Computed values

DFT (LDA) predicts that MoTiSnS₅Se [Cm, No. 8] (remark: doubtful: it includes the strain energy of another functional's geometry) has an excess enthalpy over a mechanical mixture of Cm SnTi₂S₅Se and Cm SnMo₂S₅Se of 48.24 meV/atom.